The band of the symmetric N-H stretch of hydrogen-bonded NH2 bonded to Si (one mode per cell) at the reacting site after the step N-H* + RuCp2 → N-Ru(C5H5)* + CpH on β-Si₃N₄(0001) with NH₂ and NH coverages of 6.0 and 6.0 nm⁻² (1.5 nm² supercell) was studied in HSE06-D3(BJ) (remark: not checked against measurements; the product may have lower forms), where its surface-normal component of the infrared intensity per cell equals 7.4 km/mol. interstitial hydrogen in amorphous In₂O₃ (180-atom supercell, sample 2) was studied in DD-PBE0 + transition-state theory with r2SCAN prefactors (remark: a learned potential made the glass; the activation energy is too high, to judge by measurements), where its log10 of the pre-exponential factor of the diffusion coefficient in cm²/s, q = +1, from 100 to 400 °C equals -1.4. Within r2SCAN+rVV10, the reaction Mg-O + H2 → Mg-H + H-O of one molecule with one Mg-O bond in a-MgSiO₃ (at one 2.21 Å bond picked as typical, with the attacked Mg bonded to 5 O, and the leaving O to 2 Si and 1 Mg at angles of 90° and 120° to the bond, before the molecule comes) (remark: a learned potential made the glass) is found to have a net Bader charge of the magnesium atom under attack of 1.72 e and a Bader charge q(O) of the leaving atom of -1.65 e. Within r2SCAN+rVV10, the band of the bend of CH bonded to two C and three W (mixed with the skeletal bend at CH bonded to two C and three W; bend of CH bonded to two C and two W; the 3rd highest in wavenumber of 3 such; one mode per cell) at the reacting site after the step RuCp2 → Ru(C5H5)* + C5H5* on bare tungsten (110) substrate (1.1 nm² supercell) (remark: not checked against measurements; the product may have lower forms) is found to have a surface-normal component of the infrared intensity per cell of 1.2 km/mol. Within r2SCAN with HSE06 band edges, Ru on In's site in InAl3P4 (P-43m) (an ordered alloy) is found to have a 0–0 transition energy for hole capture starting from charge state 0 of 1.21 eV, a structural relaxation energy after a defect of charge 0 captures a hole of 0.21 eV, a mean phonon energy Eph for capture of a hole by the 0 charge state of 37 meV, a lower bound on the Huang–Rhys factor S for hole capture in charge state 0 of 5.7, a ΔEb (classical, nonradiative hole capture, q = 0) of 1.18 eV and an emission FWHM at 300 K for hole capture in charge state 0 of 0.26 eV. The metal with the most spin at an O vacancy holding one H (charge 0; with one electron trapped on metals) in amorphous InGaZnO4 of low density (5.53 g/cm³) was studied in r²SCAN (remark: not checked against measurements; a learned potential made the glass; this method's Ga and In couplings were 30 to 70% too small in two measured radicals; the isotropic part lacks core polarization; such forms are almost never the stable ones; most sites may ionize in a larger cell; some sites aren't minima in HSE06), where its isotropic ¹¹⁵In hfcc, mean across 21 sites where it is In equals 4765 MHz, its minimum isotropic ¹¹⁵In hyperfine coupling constant among 21 sites where that atom is In equals 2484 MHz, its A_iso(¹¹⁵In) (max. of 21 sites where that metal is In) equals 8593 MHz, its variation (1σ) of the isotropic hyperfine coupling constant of the ¹¹⁵In nucleus over 21 sites where that metal is In equals 1565 MHz and its ¹¹⁵In Fermi-contact hyperfine coupling, mean of the 8 sites with 4 bonded O equals 4424 MHz. NiSi2 (Fm-3m) (fluorite-type structure, in tension along [100], other stresses relaxed) was studied in r²SCAN, where its ΔV/V0 at 30% tensile strain equals 10.5 %, its ΔV/V0 at 32.5% tensile strain equals 11.5 %, its ΔV/V0 at 35% tensile strain equals 12.7 % and its ΔV/V0 at 37.5% tensile strain equals 13.8 %. the Si-O bond-breaking step in wet etching of low-k SiCOH (modeled by the Si(CH₃)(OH)₂-OSiH₃ cluster) by aqueous HF₂⁻ (associative attack at 1 molar etchant, with 2 more water molecules included explicitly) was studied in ωB97M-V/SMD//B3LYP-D4 (remark: this method missed its lab check), where its Eel(reactant complex) − Eel(separated reactants) equals -49.7 kJ/mol, its electronic energy ΔE of the first TS (formation of the silicon-fluorine bond) with the isolated reactants as zero equals -6.4 kJ/mol, its electronic energy ΔE of the addition intermediate referenced to the free reactants equals -16.7 kJ/mol, its electronic energy of the second transition state (Si–O bond breaking with hydrogen transfer) with respect to the isolated reactants equals -13.1 kJ/mol and its Eel(product complex) − Eel(separated reactants) equals -57.3 kJ/mol. Within optB88-vdW//rev-vdW-DF2, the SiCl₄ adsorbate on a tetragonal MoSi₂(112) slab with Si termination and a pre-existing Cl adlayer of 8.1 atoms nm⁻² (1.24 nm² surface supercell) (remark: the same calculation in rev-vdW-DF2 missed its lab check on clean surfaces; the surface itself rearranges; the layer has a lower arrangement that the search missed; may include a further rebuilding of the surface) is found to have an adsorption energy, with more negative values meaning stronger binding of -0.51 eV and an adsorption energy relative to that on the clean surface (positive = destabilized) of 0.01 eV. the aqueous cleavage of the Si-H bond of SiH(SiH3)2-H (a cluster model of silicon) by HF (4 further explicit waters, etchant at 1 mol/L, associative path) was studied in ωB97M-V/C-PCM//B3LYP-D4 (remark: this method missed its lab check; no saddle was found, so a constrained structure stands in for it), where its ΔG_TS1 relative to the sum of the isolated reactants (Si–F bond making, T = 25 °C) equals 93.5 kJ/mol. Within HSE06 on r2SCAN geometries, an O atom (bonded to 3 In and 1 Zn; 2.70 Å from the defect) at an O vacancy holding two H (charge 0; as two H on metals; the missing O was bonded to 4 In; nearest metals In at 1.7 Å, In at 2.4 Å, In at 2.4 Å, In at 2.8 Å and Zn at 3.7 Å) in amorphous ternary oxide containing indium and zinc in a mole ratio of 2 to 1 (remark: such values missed their lab check; a learned potential made the glass; includes a lasting rearrangement of the glass; the sign means little, as η is near 1) is found to have an electric quadrupole coupling constant C_Q of the O-17 nucleus of -2.10 MHz. Within r²SCAN, a Zn atom (bonded to 4 O; 3.65 Å from the defect) at an O vacancy (charge 0; the missing O was bonded to 4 In; nearest metals In at 1.4 Å, In at 2.0 Å, In at 2.4 Å, In at 2.5 Å and Zn at 3.3 Å) in amorphous In-Zn oxide (In:Zn = 1:1) (remark: such values missed their lab check; a learned potential made the glass) is found to have a nuclear quadrupole coupling constant C_Q of ⁶⁷Zn of -21.0 MHz and a quadrupolar asymmetry of 0.18.